First-principles data

- Ag4GaIr3(SO4)8 in C2/m: HSE06 mean atomic volume 13.2 Å³/atom
- fcc Fe in Fm-3m: r2SCAN largest local moment 2.94 Bohr magnetons, μ0M 2.71 T, magnitude of the spin polarization at the Fermi level 65 %, energetic preference for ferromagnetism over the lowest-lying alternative ordering 288 meV per magnetic atom [observed: ordered moment 0.7 μB (γ (fcc), for Fe, approximate, metastable γ-Fe at low temperature); Fe (fcc, Fm-3m): saturation moment per atom 2.5 μB (film, metastable fcc, epitaxial, high-spin, lattice constant 3.65 A)]
- Pd3Te4 in C2/m, no. 12: r2SCAN elongation ratio of the Wulff shape 1.1, flatness of the crystal's equilibrium form 1.513, percentage of total facet area from the dominant form in the equilibrium morphology 32 %, weighted surface energy γ̄ (Wulff shape) 0.33 J m-2, E_f of a 5 nm nanoparticle -0.277 eV per atom, Wulff crystal sphericity 0.87
- VSnO4 in Cmmm, no. 65: r2SCAN+U+rVV10 bulk modulus K 239 GPa
- Mn2TiTe4 in C2/m: r2SCAN+rVV10 E_form -0.63 eV per atom
- Mg2TeO5 in Cmcm, (110) surface: r2SCAN specific surface energy 0.84 J m-2
- Pb8Ti7NbO24 in Pm-3m: HSE06 theoretical energy band gap 0.00 eV
- Bi11SbF36 in C2: r2SCAN0 theoretical minimum direct band gap 7.48 eV, D_calc 8.15 g/cm^3, energy above the convex hull of competing phases 13 meV per atom
- Sn3In4O12 in P-1, no. 2, boron at an interstitial site: a hydrogen-like model (on r2SCAN's band mass) (remark: a hydrogen-like estimate) donor transition level below the conduction band minimum 0.01 eV, deepest defect level measured from the nearest band edge 0.09 eV
- Sr2SiS4 in P21, no. 4, (10-1) face: r2SCAN+rVV10 specific surface energy 0.43 J m-2
- Sr2SnO4 in P42/ncm: G0W0 from r2SCAN (with r2SCAN's spin-orbit coupling added) theoretical smallest direct gap from G0W0 with spin-orbit coupling 5.32 eV, theoretical G₀W₀+SOC gap difference Eg(direct) − Eg(fundamental) 0.00 eV
- Al6Pt4Sm in P-6m2, no. 187, nitrogen at an interstitial site: r2SCAN (remark: 4f moments left out) binding energy of a single interstitial N atom -0.39 eV, volume occupied by a single inserted N atom 7.3 Å³, change in total magnetic moment of the cell on adding one N atom 0.00 Bohr magnetons
- Al3AuHf2 in R-3m, no. 166: r2SCAN magnetization M 0.11 μB/atom
- defect chalcopyrite Ga2HgTe4: r2SCAN rigidity modulus 18 GPa, Young's modulus E 45 GPa
- MoSeS in P-3m1, no. 164: optB86b-vdW D_calc 5.90 g/cm^3, energy above the convex hull of competing phases 15 meV per atom
- β-GaS in P63/mmc, no. 194: HSE06 theoretical minimum direct band gap 2.61 eV [observed: smallest direct gap 3.1 eV (hexagonal layered)]